Calculated properties

At the transition-state theory on HSE06-D3(BJ)//r2SCAN+rVV10 level, GeH4 adsorbed on amorphous SiO2 surface with an OH density of 4.1 nm⁻² (1.45 nm² cell) (remark: not checked against measurements; one patch of a glass that a learned potential made; the reference surface relaxed to a lower form; the slab has a lower form) shows a Arrhenius activation energy of molecular desorption (250 °C) of 0.30 eV, a log10 of the rate constant of molecular desorption in s⁻¹ (150 °C) of 10.7, a log10 of the rate constant of molecular desorption in s⁻¹ (250 °C) of 11.4, a log10 of the rate constant of molecular desorption in s⁻¹ (350 °C) of 11.8 and a log10 of the rate constant of molecular desorption in s⁻¹ (450 °C) of 12.1.
According to r2SCAN+rVV10, a metal-ferroelectric-metal stack of (111)-oriented Pca2_1 Hf0.5Zr0.5O2 and Ir(111) electrodes at zero bias (8 cation planes thick, ordered alloy, fcc Ir strained to fit the film, abrupt single-domain model, polarization counted from cubic fluorite, planes counted from the interface that the polarization points away from) (remark: not checked against measurements) has a density of states at the Fermi level in cation plane 1 of 0.053 per eV per cation, a density of states at the Fermi level in cation plane 2 of 0.0031 per eV per cation, a density of states at the Fermi level in cation plane 3 of 0.00017 per eV per cation, a density of states at the Fermi level in cation plane 4 of 1.1e-05 per eV per cation, a density of states at the Fermi level in cation plane 5 of 9.8e-06 per eV per cation and a density of states at the Fermi level in cation plane 6 of 0.00020 per eV per cation.
At the r2SCAN+rVV10 level, NMe3 adsorbed on bare NiAl(110) (coverage 1.08 per nm², intact) shows a shortest bond from adsorbate N to surface Al of 2.19 Å, a largest change in C-N bond length on adsorption of 0.028 Å and a largest change in C-H bond length on adsorption of -0.010 Å.
At the r2SCAN on HSE06 geometries level, a V_Al-Ge_Al pair in alpha-aluminum oxide (charge 0, spin 1, about C1 symmetry, nucleus: O with 4 Al at 1.86 to 2.04 Å, 2.3 Å from the atom with the most spin, mean of 2 alike) (remark: the ground state is unsure; in a test radical the isotropic part was over 25% off the all-electron value) shows an isotropic ¹⁷O hyperfine coupling a of -17.5 MHz and an axial ¹⁷O hyperfine coupling b (A∥ = a + 2b) of -11.7 MHz.
At the rev-vdW-DF2 level, SiF4* on Si-terminated NiSi2(111) (remark: this method missed its lab check) shows an adsorption energy (negative if bound) of -0.20 eV and a formation energy (against HF(g), SiH4(g) and H2(g)) of -5.35 eV.
According to r2SCAN, an O atom (bonded to 1 In, 1 Ga and 2 Zn; 3.05 Å from the defect) at interstitial H (charge -1; as H on metal; nearest metals Zn at 1.9 Å, In at 1.9 Å, Ga at 2.6 Å, In at 2.8 Å and Zn at 2.8 Å) in amorphous In-Ga-Zn oxide (In:Ga:Zn = 1:3:2) (remark: such values missed their lab check; a learned potential made the glass; usually not the lowest form at this charge; includes a lasting rearrangement of the glass) has a quadrupole coupling C_Q of ¹⁷O of 2.34 MHz and a field-gradient asymmetry η of 0.86.
At the ωB97M-V//ωB97X-D3(BJ) level, the gas-phase ion-pair formation e⁻ + RhCp(CO)2 → RhCp(CO)⁻ + CO⁺ + e⁻ (remark: not checked against measurements) shows a thermochemical threshold energy at 0 K of 14.90 eV.
According to ωB97M-V//ωB97X-D3(BJ), gaseous ZrCpH3 (name: (cyclopentadienyl)trihydridozirconium) has a change in the cation's energy on relaxing from the neutral's geometry (the cation is rearranged) of -2.58 eV and a change in the anion's energy on relaxing from the neutral's geometry of -0.29 eV.